compound	system	functional	remark	result
NbOI₂-type phase of monolayer NbOI₂	structure relaxed starting from a polar configuration	r2SCAN+rVV10	not checked against measurements	distance from 6-fold coordinated niobium to the nearest oxygen atom 1.84 Å; maximum Nb-O distance for Nb with 6 neighbors 2.05 Å; distance from 6-fold coordinated niobium to the nearest iodine atom 2.78 Å; maximum Nb-I distance for Nb with 6 neighbors 2.90 Å
an NbOI2-type monolayer of NbOCl2	at +2% strain along the metal-oxygen chain axis with the other axis held, uniform polarization reversal at fixed lattice, at the transition state	r2SCAN+rVV10	not checked against measurements	distance from 6-fold coordinated niobium to the nearest oxygen atom 1.79 Å; maximum Nb-O distance for Nb with 6 neighbors 2.15 Å; distance from 6-fold coordinated niobium to the nearest chlorine atom 2.44 Å; maximum Nb-Cl distance for Nb with 6 neighbors 2.52 Å